Simulation summary

When Ba$_{5}$Ru$_{2}$O$_{9}$(O$_{2}$) (space group #15) is calculated with r2SCAN, the calculated E$_{gap}$ is 1.46 eV. When gamma-CsPbI3 (space group Pnma) is calculated with G0W0 with spin-orbit coupling, the calculated E$_{gap}$ is 1.97 eV. When ScMnSi (space group #129) is calculated with r2SCAN, the calculated E$_{gap}$ is 0.00 eV. We ran HSE06+D3 on NiZrSe5 (space group P21/m) and found that its calculated E$_{gap}$ is 0.09 eV. We ran HSE06 on AsSe$_{2}$ (space group #2) and found that its calculated E$_{gap}$ is 1.64 eV. Experiment gives FePt (P4/mmm) a band gap of 0 eV (metallic, no gap). We ran r2SCAN on FePt (space group Imma) and found that its calculated E$_{gap}$ is 0.00 eV. When Nb$_{2}$V$_{4}$InSn (space group #123) is calculated with PBEsol, the calculated E$_{gap}$ is 0.00 eV. When Sr$_{2}$BiFeO$_{6}$ (space group #14) is calculated with r2SCAN+U, the calculated E$_{gap}$ is 1.15 eV. We ran r2SCAN on Co4RhPt3 (space group P4/mmm) and found that its calculated E$_{gap}$ is 0.00 eV. When Zn$_{2}$AuInO$_{4}$ (space group #160) is calculated with HSE06, the calculated E$_{gap}$ is 1.16 eV. Measurements on PbF2 (phase not stated) find a band gap of 5.8 eV (300 K). We ran G0W0 with spin-orbit coupling on PbF2 (space group I41/amd) and found that its calculated E$_{gap}$ is 6.25 eV. When Mo$_{4}$CrFe$_{3}$Si$_{4}$ (space group #6) is calculated with r2SCAN, the calculated E$_{gap}$ is 0.00 eV. We ran r2SCAN+rVV10 on SiTeS$_{4}$ (space group #1) and found that its calculated E$_{gap}$ is 0.60 eV. When AuCu3Cs4Te14Se2 (space group P1) is calculated with DD-r2SCANH with spin-orbit coupling, the calculated E$_{gap}$ is 1.01 eV. We ran HSE06 on K$_{2}$CoO$_{3}$ (space group #63) and found that its calculated E$_{gap}$ is 3.10 eV. We ran r2SCAN on PtScO$_{4}$ (space group #109) and found that its calculated E$_{gap}$ is 0.00 eV. When FeAl$_{2}$ (space group #227) is calculated with r2SCAN, the calculated E$_{gap}$ is 0.00 eV. We ran HSE06+D3 on Tl6Se2S (space group C2/m) and found that its calculated E$_{gap}$ is 0.61 eV. We ran r2SCAN+rVV10 on CdZnTe$_{2}$ (space group #115) and found that its calculated E$_{gap}$ is 1.38 eV. When Ba$_{2}$CuNbO$_{6}$ (space group #225) is calculated with HSE06, the calculated E$_{gap}$ is 2.06 eV. When BPTeSe$_{3}$ (space group #2) is calculated with r2SCAN+rVV10, the calculated E$_{gap}$ is 1.15 eV. When Mn$_{7}$F$_{12}$ (space group #148) is calculated with HSE06, the calculated E$_{gap}$ is 2.72 eV. We ran r2SCAN on PaMn2GaSn (space group I4mm) and found that its calculated E$_{gap}$ is 0.00 eV. In the lab, CaTiO3 (perovskite) shows a band gap of 3.5 eV (approximate value). When calcium titanium oxide (space group #161) is calculated with HSE06, the calculated E$_{gap}$ is 4.39 eV.